Calculated properties

orthorhombic Rh₂PdCdO₆ in Cmmm by r²SCAN → bare plasma frequency ω_pl 2.02 eV, rms Fermi velocity ⟨v_F²⟩^(1/2) 2.02 ×10⁵ m/s, figure of merit ρ_0λ 27.2 ×10⁻¹⁶ Ω m², ħω_p,min 1.21 eV, plasma frequency along the direction where it is highest 2.35 eV, ρλ along the most favorable axis 18.7 ×10⁻¹⁶ Ω m²
Ca3Rh2 in R-3 by r²SCAN → bare plasma frequency ω_pl 1.93 eV, rms Fermi velocity ⟨v_F²⟩^(1/2) 2.58 ×10⁵ m/s, figure of merit ρ_0λ 36.6 ×10⁻¹⁶ Ω m², ħω_p,min 1.83 eV, plasma frequency along the direction where it is highest 2.12 eV, ρλ along the most favorable axis 30.2 ×10⁻¹⁶ Ω m²
Ca3Pt2Sb3 in Cmcm by r²SCAN → bare plasma frequency ω_pl 2.76 eV, rms Fermi velocity ⟨v_F²⟩^(1/2) 5.25 ×10⁵ m/s, figure of merit ρ_0λ 36.1 ×10⁻¹⁶ Ω m², ħω_p,min 2.32 eV, plasma frequency along the direction where it is highest 3.42 eV, ρλ along the most favorable axis 25.3 ×10⁻¹⁶ Ω m²
cubic LaCaB₁₂ in Fm-3m by r²SCAN → bare plasma frequency ω_pl 3.99 eV, rms Fermi velocity ⟨v_F²⟩^(1/2) 8.93 ×10⁵ m/s, figure of merit ρ_0λ 27.9 ×10⁻¹⁶ Ω m²
rhombohedral Zn₅Ag₂ in R-3m by r²SCAN → bare plasma frequency ω_pl 8.28 eV, rms Fermi velocity ⟨v_F²⟩^(1/2) 14.0 ×10⁵ m/s, figure of merit ρ_0λ 10.4 ×10⁻¹⁶ Ω m², ħω_p,min 7.72 eV, plasma frequency along the direction where it is highest 8.55 eV, ρλ along the most favorable axis 9.92 ×10⁻¹⁶ Ω m²
Mg4CuAu3 in R-3m by r²SCAN → bare plasma frequency ω_pl 8.07 eV, rms Fermi velocity ⟨v_F²⟩^(1/2) 12.5 ×10⁵ m/s, figure of merit ρ_0λ 9.71 ×10⁻¹⁶ Ω m², ħω_p,min 7.77 eV, plasma frequency along the direction where it is highest 8.22 eV, ρλ along the most favorable axis 9.38 ×10⁻¹⁶ Ω m²
tetragonal PdYAs₂ in P4/nmm by r²SCAN → bare plasma frequency ω_pl 4.35 eV, rms Fermi velocity ⟨v_F²⟩^(1/2) 4.45 ×10⁵ m/s, figure of merit ρ_0λ 13.5 ×10⁻¹⁶ Ω m², ħω_p,min 2.91 eV, plasma frequency along the direction where it is highest 4.91 eV, ρλ along the most favorable axis 10.8 ×10⁻¹⁶ Ω m²
tetragonal Au₂Ag₂Ba in I4/mmm by r²SCAN → bare plasma frequency ω_pl 4.59 eV, rms Fermi velocity ⟨v_F²⟩^(1/2) 7.60 ×10⁵ m/s, figure of merit ρ_0λ 19.3 ×10⁻¹⁶ Ω m², ħω_p,min 4.40 eV, plasma frequency along the direction where it is highest 4.93 eV, ρλ along the most favorable axis 16.6 ×10⁻¹⁶ Ω m²
monoclinic Bi₅Pd₂Sr₅ in C2/m by r2SCAN+rVV10 → bare plasma frequency ω_pl 1.96 eV, rms Fermi velocity ⟨v_F²⟩^(1/2) 4.26 ×10⁵ m/s, figure of merit ρ_0λ 59.0 ×10⁻¹⁶ Ω m², ħω_p,min 0.53 eV, plasma frequency along the direction where it is highest 2.94 eV, ρλ along the most favorable axis 27.2 ×10⁻¹⁶ Ω m²
orthorhombic RhDyGe in Pnma by r²SCAN → bare plasma frequency ω_pl 3.10 eV, rms Fermi velocity ⟨v_F²⟩^(1/2) 4.15 ×10⁵ m/s, figure of merit ρ_0λ 22.1 ×10⁻¹⁶ Ω m², ħω_p,min 2.68 eV, plasma frequency along the direction where it is highest 3.57 eV, ρλ along the most favorable axis 16.1 ×10⁻¹⁶ Ω m²
orthorhombic Pd₃HfSc₂ in Cmmm by r²SCAN → bare plasma frequency ω_pl 5.34 eV, rms Fermi velocity ⟨v_F²⟩^(1/2) 5.26 ×10⁵ m/s, figure of merit ρ_0λ 9.71 ×10⁻¹⁶ Ω m², ħω_p,min 4.70 eV, plasma frequency along the direction where it is highest 5.81 eV, ρλ along the most favorable axis 8.81 ×10⁻¹⁶ Ω m²
Ni3Zn7 in C2/m by r²SCAN → bare plasma frequency ω_pl 6.59 eV, rms Fermi velocity ⟨v_F²⟩^(1/2) 7.39 ×10⁵ m/s, figure of merit ρ_0λ 8.70 ×10⁻¹⁶ Ω m², ħω_p,min 6.03 eV, plasma frequency along the direction where it is highest 6.95 eV, ρλ along the most favorable axis 8.05 ×10⁻¹⁶ Ω m²